tetragonal (P42/nmc) Hf$_{0.5}$Zr$_{0.5}$O$_2$ co-doped with 3.12 at.% Ba and 6.25 at.% Ta (cation basis), unstressed, disorder represented by a single Zr$_{15}$Hf$_{14}$Ta$_2$BaO$_{64}$ quasirandom cell
functional: HSE06
remark: not checked against measurements; the tetragonal cell is distorted, and is tetragonal only on average
computed electronic band gap (counting any defect levels): 5.49 eV

bilayer of GaSe-type GaInS2 (S-In-Ga-S from the bottom) on GaSe-type GaInS2 (S-Ga-In-S from the bottom) in AbbA BaaB stacking, anion positions in capital letters, lowest atomic plane first
functional: rev-vdW-DF2
remark: not checked against measurements
computed electronic band gap: 1.42 eV

NaTaO$_3$ in its perovskite form, coherently strained (110) film, biaxial ε$_∥$ = 0%, P$\bar{1}$ symmetry
functional: HSE06 on r2SCAN+rVV10 geometries
remark: not checked against measurements
computed electronic band gap: 4.26 eV

wurtzite AlN with In on 16.7% of the cation sites and Y on 16.7% of the cation sites, stress-free, one quasi-random Al32In8Y8N48 cell
functional: HSE06 on r2SCAN+rVV10 geometries
remark: this method missed its lab check
computed electronic band gap (counting any defect levels): 3.44 eV